First-principles data

| compound | space group | case | theory | surface energy [J/m²] |
|---|---|---|---|---|
| FeCo2 | P4/mmm | (102) surface | r2SCAN | 2.72 |
| Zr5Sn3Si | P63/mcm | (11-20) facet | r2SCAN+rVV10 | 1.86 |
| LuMoO4 | P-1 | (010) facet | r2SCAN | 0.99 |
| K3BrCl2 | Immm | (130) facet | r2SCAN+rVV10 | 0.20 |
| SrY2O2 | I4/mmm | (001) surface | PBEsol | 0.64 |
| Th3Cd2C | P4132 | (111) facet | r2SCAN | 1.07 |
| MnFeSi2 | P21 | (10-2) facet | r2SCAN | 1.86 |
| Cu2GeTeS2 | Cc | (001) facet | r2SCAN+rVV10 | 0.42 |
| Tb3Ni4Si4 | Immm | (105) facet, no spin | r2SCAN | 1.59 |
| LiTaSiO5 | P21/c | (11-1) facet | r2SCAN | 1.12 |
| Sr3AlSb3 | Cmce | (100) facet | r2SCAN+rVV10 | 0.49 |
| BiRhTe | P213 | (110) facet | r2SCAN+rVV10 | 1.24 |